MoO<sub>2</sub>Cl<sub>2</sub> on O-terminated TiN(111), with 1 ML O in the next-layer N sites and 1/3 of the O atoms capped by H, non-dissociative adsorption, θ = 1.08 nm⁻²
functional: r2SCAN+rVV10
remark: an idealized termination
shortest bond from adsorbate Mo to surface O: 2.75 Å
shortest hydrogen bond (O-H···O, from the surface's H to the acceptor): 1.49 Å
largest change in Mo-Cl bond length on adsorption: 0.080 Å
largest change in Mo-O bond length on adsorption: 0.052 Å

Mo(NMe2)4 adsorbed on Mo(110), with half a layer of O in threefold hollows (2×1), coverage 0.89 per nm², intact
functional: vdW-DF2
shortest bond from adsorbate Mo to surface O: 2.19 Å

adsorbed Mo(C<sub>6</sub>H<sub>6</sub>)<sub>2</sub> on clean RuO<sub>2</sub>(110), non-dissociative adsorption, θ = 0.85 nm⁻²
functional: r2SCAN+rVV10
remark: partly dissociated, with a bond stretched by over 18%; the slab's magnetism is unchecked; the slab's magnetism is probably much exaggerated; at best metastable, as a reacted form is lower in r2SCAN+rVV10
shortest bond from adsorbate Mo to surface O: 1.82 Å
shortest bond from adsorbate C to surface O: 1.42 Å
largest change in Mo-C bond length on adsorption: 2.563 Å
largest change in C-C bond length on adsorption: 0.102 Å
largest change in C-H bond length on adsorption: 0.019 Å

MoO<sub>2</sub>Cl<sub>2</sub> adsorbed on Si<sub>0.5</sub>Ge<sub>0.5</sub>(100) with OH on the Si and H on the Ge of each dimer, on alternate sides of the row, non-dissociative adsorption, θ = 0.82 nm⁻²
functional: r2SCAN+rVV10
remark: one random arrangement of the alloy; at best metastable, as a reacted form is lower in r2SCAN+rVV10
shortest bond from adsorbate Mo to surface O: 2.35 Å
shortest hydrogen bond (O-H···O, from the surface's H to the acceptor): 2.01 Å
largest change in Mo-Cl bond length on adsorption: 0.054 Å
largest change in Mo-O bond length on adsorption: 0.019 Å

MoOCl<sub>4</sub> on dehydrated amorphous SiO<sub>2</sub> with strained, exposed Si and 1.4 free OH/nm², non-dissociative adsorption, θ = 0.69 nm⁻²
functional: r2SCAN+rVV10
remark: one small patch, and a learned potential made the glass; the surface is metastable, as it has a lower form; at best metastable, as a reacted form is lower in r2SCAN+rVV10
shortest bond from adsorbate Mo to surface O: 2.25 Å
shortest bond from adsorbate Cl to surface Si: 2.24 Å
shortest hydrogen bond (O-H···Cl, from the surface's H to the acceptor): 2.41 Å
largest change in Mo-Cl bond length on adsorption: 0.225 Å
largest change in Mo-O bond length on adsorption: 0.006 Å

MoF<sub>6</sub> on the rutile SnO<sub>2</sub>(110) facet, hydroxylated with 4.7 terminal and 4.7 bridging OH per nm², non-dissociative adsorption, θ = 0.78 nm⁻²
functional: r2SCAN+rVV10
shortest bond from adsorbate Mo to surface O: 2.06 Å
shortest hydrogen bond (O-H···F, from the surface's H to the acceptor): 1.75 Å
largest change in Mo-F bond length on adsorption: 0.115 Å